{"compound": "2H-MoS2", "space_group": "P63/mmc, #194", "system": "V_Mo-V_S, 2H polytype, experimental lattice constants, charge state 0", "method": "r2SCAN meta-GGA", "remark": "such values missed their lab check, which had only other elements", "initial-state shift in S 2p core-electron binding energy (ΔCEBE) from its perfect-crystal value, for a single atom 0.1 Å from the defect center [eV]": 0.26, "initial-state E_B(defective) − E_B(pristine) for Mo 3d, averaged over 2 atoms 2.2 Å from the defect center [eV]": 0.23, "initial-state E_B(defective) − E_B(pristine) for S 2p, averaged over 4 atoms 3.1 Å from the defect center [eV]": -0.77, "initial-state E_B(defective) − E_B(pristine) for S 2p, averaged over 4 atoms 3.5 Å from the defect center [eV]": 0.08, "initial-state E_B(defective) − E_B(pristine) for S 2p, averaged over 4 atoms 4.0 Å from the defect center [eV]": 0.24, "initial-state shift in Mo 3d core-electron binding energy (ΔCEBE) from its perfect-crystal value, for a single atom 4.2 Å from the defect center [eV]": 0.15}